Calculated properties

- zincblende boron nitride, Ti_B defect, charge -1, spin 1, about Td symmetry, nucleus: N with 4 B at 1.56 to 1.59 Å, 3.0 Å from the atom with the most spin, mean of 12 alike: r2SCAN on HSE06 geometries (remark: the sign means little, as η is near 1) quadrupolar coupling constant C_Q for nitrogen-14 0.24 MHz
- AlN (aluminum nitride), W_Al defect, charge -1, spin 2, about Cs symmetry, nucleus: N with 3 Al at 1.83 to 1.86 Å and 1 W at 2.16 Å, 2.16 Å from the atom with the most spin, mean of 2 alike: HSE06 hybrid DFT (remark: sensitive to the k-mesh; the sign means little, as η is near 1) quadrupolar coupling constant C_Q for nitrogen-14 -0.35 MHz, electric field gradient asymmetry parameter 0.99